Simulation summary

Crystal	System	Theory	Defect's donor level by HSE06, below the conduction-band bottom [eV]	Defect's deepest level by HSE06, from the nearer band edge [eV]
scheelite-type VYO₄	interstitial Cu (Cuᵢ)	the study of a defect in HSE06 (with r²SCAN's lattice and size correction)	1.43	2.10